First-principles data

Calculations on FeCuSn (Cmcm) with DFT (PBEsol) yield a density of electronic states g(E) within roughly 0.4 eV on either side of the Fermi level of 0.627 states/eV per atom and a largest atomic spin magnetic moment of 2.201 μ_B.
With r²SCAN-L, we obtain for trigonal ruthenium cobalt lead oxide RuCoPbO6 (P312) a density of electronic states g(E) within roughly 0.4 eV on either side of the Fermi level of 0.463 states/eV per atom, a spin polarisation near the Fermi level of 37.92 % and a largest atomic spin magnetic moment of 0.932 μ_B.
Calculations on rhombohedral zirconium tungsten titanium carbide Zr2WTi2C5 (R-3m) with r²SCAN+SOC yield a density of electronic states g(E) within roughly 0.4 eV on either side of the Fermi level of 0.230 states/eV per atom.
With r2SCAN meta-GGA, we obtain for tetragonal intermetallic HfTiPt9In (I4/mmm) (at 2 GPa) a density of electronic states g(E) within roughly 0.4 eV on either side of the Fermi level of 0.388 states/eV per atom.
With HSE03, we obtain for tetragonal intermetallic Hf8Ru3Pd (P4/mmm) a density of electronic states g(E) within roughly 0.4 eV on either side of the Fermi level of 0.747 states/eV per atom.
With r2SCAN meta-GGA, we obtain for rhombohedral platinum silver fluoride PtAgF6 (R-3) (started as P-1) a density of electronic states g(E) within roughly 0.4 eV on either side of the Fermi level of 0.699 states/eV per atom and a ΔE relative to R-3 of -0.02 meV atom⁻¹.
With rev-vdW-DF2, we obtain for trigonal hafnium tin selenide HfSn3Se8 (P-3m1) (on the lattice of VSn3Se8) a density of electronic states g(E) within roughly 0.4 eV on either side of the Fermi level of 0.260 states/eV per atom.
Calculations on Pt3Ni4 (Immm) (spins ferromagnetic) with r2SCAN meta-GGA yield a density of electronic states g(E) within roughly 0.4 eV on either side of the Fermi level of 1.058 states/eV per atom, a spin polarisation near the Fermi level of -64.94 % and a largest atomic spin magnetic moment of 0.903 μ_B.